According to LC-ωPBE-D3(BJ)/SMD//B3LYP-D4 with no outer waters, the aqueous conversion of [WO(C6H4O2)(OH)2(H2O)] (distorted octahedral, singlet, ligand bound by 2 phenolic O) to [WO(C6H4O2)(OH)2] (square pyramidal, singlet, ligand bound by 2 phenolic O) (balanced by liquid water; ligand, in any protonation state: catecholate) (remark: not checked against measurements) has a Gibbs energy change under standard-state conditions at 25 °C of 12.2 kJ mol⁻¹. According to ωB97M-V/SMD//B3LYP-D4 with no outer waters, the aqueous conversion of [TaOF3(OH)(H2O)]⁻ (distorted octahedral, singlet) to [TaOF3(OH)]⁻ (square pyramidal, singlet) (balancing H2O in the liquid state) (remark: not checked against measurements) has a Gibbs energy change under standard-state conditions at 25 °C of 13.9 kJ mol⁻¹. According to r2SCAN-D4/SMD//B3LYP-D4 with no outer waters, the aqueous conversion of [RuO(HO2)2(O2)(H2O)] (trigonal bipyramidal, triplet, ligand bound by 3 O, protonated at O ×2) to [RuO(HO2)2(O2)(H2O)2] (octahedral, triplet, ligand bound by 3 O, protonated at O ×2) (balanced by liquid water; ligand, in any protonation state: peroxide) (remark: not checked against measurements; a ligand is largely a radical, so the oxidation state is only formal) has a Gibbs energy change under standard-state conditions at 25 °C of 5.7 kJ mol⁻¹. At the ωB97M-V/SMD//B3LYP-D4 with 12 explicit outer waters and a learned potential's vibrations level, the aqueous conversion of [Cu(SO4)2]³⁻ (linear, singlet, ligand bound by 2 sulfuryl O) to [Cu(SO4)2(H2O)]³⁻ (trigonal planar, singlet, ligand bound by 2 sulfuryl O) (balanced by liquid water; ligand, in any protonation state: sulfate) (remark: not checked against measurements; unsure by about 10 kJ/mol) shows a Gibbs energy change under standard-state conditions at 25 °C of 12.0 kJ mol⁻¹. At the LC-ωPBE-D3(BJ)/SMD//B3LYP-D4 with no outer waters level, the aqueous conversion of [In(C2H5O7P2)(OH)(H2O)3]⁻ (octahedral, singlet, ligand bound by 2 phosphoryl O, protonated at alcohol O and phosphoryl O) to [In(C2H6O7P2)(OH)2(H2O)3]⁻ (pentagonal bipyramidal, singlet, ligand bound by 2 phosphoryl O, protonated at alcohol O and phosphoryl O ×2) (balanced by liquid water; ligand, in any protonation state: 1-hydroxyethane-1,1-diphosphonate) (remark: not checked against measurements) shows a Gibbs energy change under standard-state conditions at 25 °C of 42.3 kJ mol⁻¹. According to LC-ωPBE-D3(BJ)/SMD//B3LYP-D4 with no outer waters, the aqueous conversion of [WO(C4H4O6)(OH)2(H2O)] (distorted octahedral, singlet, ligand bound by 1 alcohol O and 1 carboxyl O, protonated at alcohol O and carboxyl O) to [WO(C4H4O6)(OH)2] (octahedral, singlet, ligand bound by 1 alcohol O, 1 alcohol OH and 1 carboxyl O, protonated at carboxyl O and coordinated alcohol O) (balanced by liquid water; ligand, in any protonation state: L-tartrate) (remark: not checked against measurements) has a Gibbs energy change under standard-state conditions at 25 °C of 5.2 kJ mol⁻¹. At the ωB97M-V/SMD//B3LYP-D4 with no outer waters level, the aqueous conversion of [Ta(C5HF6O2)(OH)4] (distorted octahedral, singlet, ligand bound by 2 carbonyl O) to [Ta(C5HF6O2)(OH)4(H2O)] (octahedral, singlet, ligand bound by 1 carbonyl O) (balanced by liquid water; ligand, in any protonation state: hexafluoroacetylacetonate) (remark: not checked against measurements) shows a Gibbs energy change under standard-state conditions at 25 °C of 24.3 kJ mol⁻¹. According to ωB97M-V/SMD//B3LYP-D4 with 12 explicit outer waters and a learned potential's vibrations, the aqueous conversion of [Ce(NH3)(H2O)8]⁴⁺ (tricapped trigonal prismatic, singlet) to [Ce(NH3)(H2O)7]⁴⁺ (square antiprismatic, singlet) (balancing H2O in the liquid state) (remark: not checked against measurements; unsure by about 10 kJ/mol) has a Gibbs energy change under standard-state conditions at 25 °C of 5.0 kJ mol⁻¹. According to PBE0-D3(BJ)/SMD//B3LYP-D4 with no outer waters, the aqueous process yielding the trigonal-bipyramidal anion [ZrCl2(OH)3]⁻ from the octahedral anion [ZrCl2(OH)3(H2O)]⁻ (singlet reactant and product) (balancing H2O in the liquid state) (remark: not checked against measurements) has a Gibbs energy change under standard-state conditions at 25 °C of 8.2 kJ mol⁻¹. At the ωB97M-V/SMD//B3LYP-D4 with no outer waters level, the aqueous conversion of [Fe(C6H5O7)(H2O)3]⁻ (octahedral, quintet, ligand bound by 1 alcohol OH and 2 carboxyl O, protonated at coordinated alcohol O) to [Fe(C6H5O7)(H2O)4]⁻ (octahedral, quintet, ligand bound by 2 carboxyl O, protonated at alcohol O) (balanced by liquid water; ligand, in any protonation state: citrate) (remark: not checked against measurements) shows a Gibbs energy change under standard-state conditions at 25 °C of 39.3 kJ mol⁻¹. At the r2SCAN-D4/SMD//B3LYP-D4 with no outer waters level, the aqueous conversion of [PbF(OH)(H2O)2] (seesaw, singlet) to [PbF(OH)(H2O)] (trigonal pyramidal, singlet) (balancing H2O in the liquid state) (remark: not checked against measurements) shows a Gibbs energy change under standard-state conditions at 25 °C of -3.7 kJ mol⁻¹. At the ωB97M-V/SMD//B3LYP-D4 with 12 explicit outer waters and a learned potential's vibrations level, the aqueous conversion of [Co(C2H3N4)(H2O)5]⁺ (octahedral, quartet, ligand bound by 1 ring N) to [Co(C2H4N4)(OH)(H2O)4]⁺ (octahedral, quartet, ligand bound by 1 ring N, protonated at ring N) (balanced by liquid water; ligand, in any protonation state: 3-amino-1,2,4-triazole) (remark: not checked against measurements; unsure by about 10 kJ/mol) shows a Gibbs energy change under standard-state conditions at 25 °C of 9.0 kJ mol⁻¹. At the PBE0-D3(BJ)/SMD//B3LYP-D4 with no outer waters level, the aqueous conversion of [WO(C3H4O3)(OH)2(H2O)] (distorted octahedral, singlet, ligand bound by 1 alcohol O and 1 carboxyl O) to [WO(C3H4O3)(OH)2] (square pyramidal, singlet, ligand bound by 1 alcohol O and 1 carboxyl O) (balanced by liquid water; ligand, in any protonation state: L-lactate) (remark: not checked against measurements) shows a Gibbs energy change under standard-state conditions at 25 °C of 7.8 kJ mol⁻¹. At the ωB97M-V/SMD//B3LYP-D4 with no outer waters level, the aqueous conversion of [InF5(H2O)]²⁻ (octahedral, singlet) to [InF5]²⁻ (trigonal bipyramidal, singlet) (balancing H2O in the liquid state) (remark: not checked against measurements) shows a Gibbs energy change under standard-state conditions at 25 °C of 5.2 kJ mol⁻¹. According to ωB97M-V/SMD//B3LYP-D4 with no outer waters, the aqueous conversion of [Cu(C5H5N)(H2O)2]⁺ (distorted T-shaped, singlet, ligand bound by 1 ring N) to [Cu(C5H5N)(H2O)]⁺ (linear, singlet, ligand bound by 1 ring N) (balanced by liquid water; ligand, in any protonation state: pyridine) (remark: not checked against measurements) has a Gibbs energy change under standard-state conditions at 25 °C of -3.2 kJ mol⁻¹. According to ωB97M-V/SMD//B3LYP-D4 with 12 explicit outer waters and a learned potential's vibrations, the aqueous conversion of [Cu(C2O4)(H2O)]⁻ (T-shaped, singlet, ligand bound by 2 carboxyl O) to [Cu(C2O4)(H2O)2]⁻ (seesaw, singlet, ligand bound by 2 carboxyl O) (balanced by liquid water; ligand, in any protonation state: oxalate) (remark: not checked against measurements; unsure by about 10 kJ/mol) has a Gibbs energy change under standard-state conditions at 25 °C of 6.0 kJ mol⁻¹. At the PBE0-D3(BJ)/SMD//B3LYP-D4 with no outer waters level, the aqueous conversion of [MoO2(C6H5O)(OH)(H2O)2] (distorted octahedral, singlet, ligand bound by 1 phenolic O) to [MoO2(C6H6O)(OH)2] (trigonal bipyramidal, singlet, ligand bound by 1 phenolic OH) (balanced by liquid water; ligand, in any protonation state: phenolate) (remark: not checked against measurements) shows a Gibbs energy change under standard-state conditions at 25 °C of 2.2 kJ mol⁻¹. At the LC-ωPBE-D3(BJ)/SMD//B3LYP-D4 with no outer waters level, the aqueous conversion of [BiF(OH)(H2O)3]⁺ (distorted square pyramidal, singlet) to [BiF(OH)(H2O)2]⁺ (seesaw, singlet) (balancing H2O in the liquid state) (remark: not checked against measurements) shows a Gibbs energy change under standard-state conditions at 25 °C of -0.1 kJ mol⁻¹. At the ωB97M-V/SMD//B3LYP-D4 with no outer waters level, the aqueous conversion of [TaOCl(OH)3(H2O)]⁻ (distorted octahedral, singlet) to [TaCl(OH)5]⁻ (octahedral, singlet) (balancing H2O in the liquid state) (remark: not checked against measurements) shows a Gibbs energy change under standard-state conditions at 25 °C of -0.3 kJ mol⁻¹. At the LC-ωPBE-D3(BJ)/SMD//B3LYP-D4 with no outer waters level, the aqueous conversion of [MoOF2(OH)(H2O)2] (distorted octahedral, doublet) to [MoOF2(OH)(H2O)] (trigonal bipyramidal, doublet) (balancing H2O in the liquid state) (remark: not checked against measurements; a structure keeps a stray imaginary mode) shows a Gibbs energy change under standard-state conditions at 25 °C of -1.8 kJ mol⁻¹. According to PBE0-D3(BJ)/SMD//B3LYP-D4 with no outer waters, the aqueous conversion of [Ti(OH)(H2O)5]³⁺ (octahedral, singlet) to [Ti(OH)(H2O)6]³⁺ (pentagonal bipyramidal, singlet) (balancing H2O in the liquid state) (remark: not checked against measurements) has a Gibbs energy change under standard-state conditions at 25 °C of 16.9 kJ mol⁻¹. At the PBE0-D3(BJ)/SMD//B3LYP-D4 with no outer waters level, the aqueous conversion of [Fe(NH3)6]³⁺ (octahedral, doublet) to [Fe(NH3)6]³⁺ (octahedral, sextet) (remark: not checked against measurements) shows a Gibbs energy change under standard-state conditions at 25 °C of -23.1 kJ mol⁻¹. According to r2SCAN-D4/SMD//B3LYP-D4 with no outer waters, the aqueous conversion of [Y(C5H7O2)(H2O)6]²⁺ (dodecahedral, singlet, ligand bound by 2 carbonyl O) to [Y(C5H7O2)(H2O)7]²⁺ (tricapped trigonal prismatic, singlet, ligand bound by 2 carbonyl O) (balanced by liquid water; ligand, in any protonation state: acetylacetonate) (remark: not checked against measurements) has a Gibbs energy change under standard-state conditions at 25 °C of 11.5 kJ mol⁻¹. According to LC-ωPBE-D3(BJ)/SMD//B3LYP-D4 with no outer waters, the aqueous conversion of [Fe(NH3)(H2O)5]²⁺ (octahedral, quintet) to [Fe(NH3)(H2O)4]²⁺ (trigonal bipyramidal, quintet) (balancing H2O in the liquid state) (remark: not checked against measurements) has a Gibbs energy change under standard-state conditions at 25 °C of 7.8 kJ mol⁻¹.